Within DFT-r2SCAN, a CaSnO₃(0001) slab (R3̄, No. 148) (Ca-terminated, with 3 O beneath) is found to have a specific surface energy of 0.93 J/m2.
The Y-La pair (Y_Hf–La_Hf) in HfZrO₄ (Pc, No. 7) (chemically ordered alloy) was studied in PBE0, where its ε(0/2−) − Ev equals 1.55 eV.
Sc₃SeBr₇ (P3m1, No. 156) was studied in r2SCAN+rVV10, where its interlayer distance in the bulk crystal equals 6.22 Å and its minimum interatomic separation between neighbouring layers equals 3.84 Å.
The (21-31) surface of V3AsTe3 (P63/m) (ending in V over Te, from the bulk band edges) was studied in DFT-HSE06, where its ionisation energy equals 5.04 eV.
Within r2SCAN with HSE06 band edges, a substitutional Ge impurity at the Sb site in half-Heusler HfCoSb (F4̄3m, No. 216) (optimal growth conditions for forming the defect) is found to have a defect formation energy at the valence band maximum (q = 0) of 0.89 eV and a defect formation energy at the valence band maximum (q = -1) of 0.92 eV.
Ag₂NiRhF₈ (P2/m, No. 10) was studied in DFT-r2SCAN, where its ΔHf equals -1.69 eV per atom.
Within DFT-HSE06, a pyrochlore Mn₂Sc₂O₇(110) slab (terminated by half a plane of O, with half a plane of MnSc, half a plane of O and MnScO₃ beneath, from the bulk band edges) is found to have an electron affinity of 4.61 eV.
Within DFT-r2SCAN, an ErCu₄Al₈(100) slab (I4/mmm, No. 139) (ErAl₄-terminated, with Al beneath) is found to have an E_vac − EF of 4.03 eV.
a Cs₃B₆H₁₂Se₄Br(112̄0) slab (P6₃mc, No. 186) (Cs-terminated, with 2 H and B₂H₂Se beneath) was studied in DFT-r2SCAN, where its height of occupied surface states above the valence-band maximum (VBM) equals 0.43 eV, its bulk CBM minus lowest unoccupied surface-state energy equals 0.70 eV and its isotropic surface stress f (tensile positive) equals -0.1 N/m.
Within DFT-r2SCAN, a Ni₈Ge(100) slab (I4/mmm, No. 139) (Ni₂Ge-terminated, with 3 Ni beneath) is found to have an E_vac − EF of 4.41 eV.
Within r2SCAN+rVV10 with HSE06 band edges, Al on Te's site in AuAlTe2 (P42/m) (in the growth that favours it most) (remark: further charges may be stable; From another starting structure this defect rearranged the whole cell, so a lower form exists, its energies are upper limits, and its levels may be wrong) is found to have a defect formation energy at mid-gap of 2.01 eV.
Within r2SCAN with HSE06 band edges, interstitial Pr in Pr₂(HPO₃)₃·H₂O (P2₁/c, No. 14) is found to have a number of unpaired non-4f electrons (q = +3) of 0.00, a number of unpaired non-4f electrons (q = +2) of 1, a number of unpaired non-4f electrons (q = +1) of 0.00, a number of unpaired non-4f electrons (q = 0) of 1, a number of unpaired non-4f electrons (q = -1) of 0.00 and a number of unpaired non-4f electrons (q = -2) of 1.
a PdIn(100) slab (Pm3̄m, No. 221) (Pd-terminated, with In beneath and, on the other side, In-terminated, with Pd beneath) was studied in DFT-r2SCAN, where its mean surface energy γ equals 1.37 J/m2 and its mean direction-averaged surface stress (tensile positive) equals 1.1 N/m.
Within DFT-r2SCAN, an Y₅Zn₄Al(110) slab (P4/mmm, No. 123) (Y₅Zn₄Al-terminated, with Y₅Zn₄Al beneath) is found to have an isotropic surface stress f (tensile positive) of 1.0 N/m.
a MnCo₅Al₆(010) slab (Cmmm, No. 65) (Co₂Al₂-terminated, with MnCoAl₂ beneath) was studied in DFT-r2SCAN, where its specific surface energy equals 2.12 J/m2.
pyrite-type GeN2 (Pa-3) was studied in DFT-r2SCAN, where its volume per atom equals 8.5 Å³ per atom.